formula & space group & system & functional & ionization energy [eV] \\
\hline
BaSrLaBiO$_6$ & No. 2 & (010)-oriented surface, terminated by O over O and O, from the bulk band edges & r2SCAN & 5.86 \\